First-principles data

Compound  Space group  Method  Result
NiRhCo8  P4/m, No. 83  DFT-LDA  density of states within about 0.4 eV of the Fermi energy 1.373 states/eV per atom; spin polarization near the Fermi level -41.11 %; highest spin magnetic moment among all atomic sites 1.662 μ_B
Au4Ag  C2/m  BEEF-vdW  density of states within about 0.4 eV of the Fermi energy 0.272 states/eV per atom
La5YAu4Hg2  I4mm, No. 107  HSEsol  density of states within about 0.4 eV of the Fermi energy 0.686 states/eV per atom
lanthanum trialuminide  R-3m, No. 166  HISS+SOC  density of states within about 0.4 eV of the Fermi energy 0.283 states/eV per atom